Simulation summary

When a surface Ta atom (bonded to 5 N, and to O of the adsorbate; 0.7 Å below the adsorbate-free surface's top heavy atom; one of 2 alike) beside intact adsorbed acetylacetone (enol) on uncovered, distorted (100) face of TaN in its cubic phase (coverage 0.65 per nm²) is calculated with r2SCAN ΔSCF on r2SCAN+rVV10 geometries (remark: its lab check passed, but had no case like this; the thin slab distorts; the surface is metastable, as it has a lower form; the slab is probably too thin, so it may be 0.4 eV off; at best metastable, as a reacted form is lower), the Ta 4f7/2 CLS relative to the substrate component is 0.10 eV, the Ta 4f7/2 CLS in the initial-state approximation, relative to the substrate peak is 0.02 eV and the screening component of the substrate-referenced tantalum 4f7/2 binding-energy shift is 0.08 eV.